Crystal; Case; Theory; Remark; Result
wurtzite Al0.75Sc0.25N alloyed with Ga at 8.33% of the cation sites; (0001) film, in-plane biaxial strain +3%, a single quasi-random Al32Sc12Ga4N48 configuration; r²SCAN+rVV10; -; "cell volume per cation 23.18 Å^3; lattice constant ratio (c/a) 1.463; average internal parameter u 0.4053; average in-plane stress (positive = tensile, negative = compressive) 9.1 GPa"
reaction Ru(cod)(CO)2* → Ru(CO)2* + cod* on Ru(0001); cod: 1,5-cyclooctadiene; harmonic transition-state theory on optB88-vdW//rev-vdW-DF2; "the same calculation in rev-vdW-DF2 missed its lab check on barriers; a much lower path may exist; DFT didn't follow the whole path; the saddle is mainly another motion than the bond's breaking"; "lg(k_fwd/s⁻¹) at 200 °C -4.2; lg(k_fwd/s⁻¹) at 300 °C -0.9; lg(k_fwd/s⁻¹) at 400 °C 1.4; log10 of the reverse rate constant in s⁻¹ at 300 °C, per site at unit coverages 0.1"
amorphous mixed oxide of indium, gallium and zinc in the atomic proportions 2:1:1; "O atom (neighbours Zn at 1.94 Å (which has 4 O), Zn at 1.97 Å (4 O), In at 2.19 Å (5 O), In at 2.32 Å (6 O); 2.53 Å from the defect) at an O vacancy holding two H (charge +1; as two H on metals; the missing O was bonded to 1 In, 1 Ga and 2 Zn; nearest metals In at 1.8 Å, Zn at 2.2 Å, Zn at 2.2 Å, Ga at 2.3 Å and Zn at 3.5 Å)"; LAK on r²SCAN geometries; "a learned potential made the glass; the structure isn't a minimum in HSE06; this form is never the stable one in HSE06"; "¹⁷O isotropic hfcc -34.6 MHz; smallest-magnitude principal component of the oxygen-17 hyperfine interaction -10.6 MHz; principal ¹⁷O HFCC (middle in magnitude) -11.4 MHz; largest-magnitude principal component of the oxygen-17 hyperfine interaction -81.7 MHz"
electron-impact cracking of AuCl3 gas to AuCl2⁺ + Cl + 2e⁻; -; PBE0-D3(BJ)//ωB97X-D3(BJ); "not checked against measurements; a ground state's spin is unsure"; 0 K thermochemical threshold energy 11.97 eV
dissociative electron attachment to gas-phase MnBr(CO)4 yielding Mn(CO)4⁻ + Br; -; B2GP-PLYP-D3(BJ)//ωB97X-D3(BJ); "not checked against measurements; the double hybrid and the other functionals disagree"; 0 K thermochemical threshold energy -0.06 eV
gas-phase ion-pair formation e⁻ + ZnMe(dmae) → Zn(dmae)⁺ + CH3⁻ + e⁻; dmae: 2-dimethylaminoethoxo; r²SCAN-D4//ωB97X-D3(BJ); not checked against measurements; 0 K thermochemical threshold energy 9.78 eV
pristine TiN(100); "reaction MoF6 → MoF5* + F* at a full inhibitor layer of acetylacetone (enol) (bound by Hacac → C5H7O2* + ½ H2; 3.4 per nm²), 1.78 nm² supercell, gas pressure 10 Pa"; transition-state theory on optB88-vdW//r²SCAN+rVV10; "not checked against measurements; each molecule is taken to wait as the bound ion; from a constrained structure, not a true saddle; its electronic state is in doubt; the adsorbed precursor is ionized, so this holds only at about one per cell; the top may be a constrained point on the way into the layer; with estimated vibrations"; "Arrhenius activation energy at 400 °C, relative to the adsorbed state 1.66 eV; log10 of the rate constant from the adsorbed state in s⁻¹ at 400 °C -0.3; log10(r_fwd / s⁻¹) per site at 400 °C, reverse reaction neglected -1.3"
clean Si0.75Ge0.25(001)-2×1; reaction AsH3(g) → AsH2* + H* (dissociative adsorption) at the two atoms of one dimer (bare Si and bare Si), 2.41 nm² cell; r²SCAN+rVV10; one random arrangement of the alloy; "d(As–Si) at the TS (bond formed) 2.41 Å; d(H–Si) at the TS (bond formed) 2.15 Å; transition-state interatomic distance of the As–H bond broken in the reaction 1.63 Å; lower bound on the imaginary frequency of the transition state 838 cm⁻¹"
SiO2 on Si(001) (model 3); "O vacancy (charge 0; 0.4 Å into the Si from the interface; nearest its centre are Si at 1.4 Å, Si at 1.4 Å and O at 2.4 Å) in a stack"; PBEsol on HSE06 geometries; "atoms' shifts narrowly missed their lab check; one small model of the interface"; "change in Si 2p binding energy on introducing the defect (initial-state model, 2-atom average at 1.4 Å from the defect centre) -0.04 eV; initial-state O 1s XPS shift produced by the defect at a single atomic site 2.4 Å from its center 0.07 eV; initial-state O 1s XPS shift produced by the defect at a single atomic site 2.5 Å from its center 0.07 eV; initial-state Si 2p XPS shift produced by the defect at a single atomic site 3.0 Å from its center 0.09 eV; initial-state O 1s XPS shift produced by the defect at a single atomic site 3.1 Å from its center 0.04 eV; initial-state Si 2p XPS shift produced by the defect at a single atomic site 3.1 Å from its center 0.09 eV"
diamond (C); Cu_{C}, charge 0, spin 3/2, about Td symmetry, nucleus: C with 4 C at 1.53 to 1.55 Å, 3.92 Å from the atom with the most spin, mean of 12 alike; HSE06; -; "¹³C isotropic hyperfine parameter a_iso 9.03 MHz; dipolar part of the ¹³C hyperfine interaction, (A∥ − A_iso)/2 1.51 MHz; site spin magnetisation (Voronoi-cell integration) 0.032 electrons; s-projected spin magnetization within the atom's PAW sphere 0.004 electrons; integrated p spin density inside the atomic PAW sphere 0.020 electrons"
bixbyite In2O3; Mg_{In}–V_{O} center, charge +2, spin 1/2, on the In site with 6 O at a mean 2.19 Å, about C1 symmetry, nucleus: In with 6 O at 2.11 to 2.27 Å, 2.27 Å from the atom with the most spin; PBEsol on HSE06 geometries; -; "¹¹⁵In nuclear quadrupole coupling constant 147 MHz; site spin magnetisation (Voronoi-cell integration) -0.004 electrons"
one Mo atom filling a single Si vacancy in the top atomic layer of the Si-terminated (10-12) facet of NbSi2; off-site relaxation of Mo; r²SCAN+rVV10 on rescaled rev-vdW-DF2 geometries; the same calculation in rev-vdW-DF2 missed its lab check on pure metals; "substitution energy of Mo for Si relative to bulk Mo and bulk Si 2.58 eV; seg. energy (ref. like site at depth 4.1 Å, negative favors this site) 0.26 eV"